DFT results

triclinic RbAuI2Br (No. 2)
functional: HSEsol
remark: doubtful: it includes the strain energy of another functional's geometry
energy of mixing from RbAuI3 and RbAuBr3 in the C2/m structure: 5.201 meV/atom